Computed values

Within r²SCAN+rVV10, ordered FrBr₀.₅Cl₃.₅ (I4/mmm) is found to have a conduction-band density-of-states effective mass of 4.9 mₑ, a N_c at 300 K of 2.7e+20 cm^-3, a spacing of the two lowest CBs of 0.11 eV, a hole mass of 0.95 mₑ, a hole density-of-states effective mass of 4.1 mₑ and a valence band effective density of states N_v at 300 K of 2.1e+20 cm^-3. GaAlS₃ (Cc) was studied in r²SCAN shifted to the HSE06 gap, where its refractive index for 589 nm light polarised at an angle of 16° to the a-axis equals 2.31, its refractive index for 589 nm light polarised parallel to the b-axis equals 2.33 and its n at 589 nm along the indicatrix axis 47° from the crystallographic c axis equals 2.34. SrGaSn (P3m1) was studied in r²SCAN, where its shortest Ga–Sn bond length equals 2.69 Å and its shortest Sr–Ga bond length equals 3.28 Å. Y₂IrGa₃ (Cm) was studied in r²SCAN, where its bare Drude plasma energy equals 3.86 eV, its minimum principal-axis bare plasma energy ħω_p,min equals 3.26 eV, its ħω of the lowest plasmon equals 14.67 eV, its Q_LSP (−ε′/ε″) at 633 nm equals 0.01, its percentage of solar radiation absorbed by an opaque slab equals 44 % and its luminous transmittance of a 10 nm thick film equals 27 %.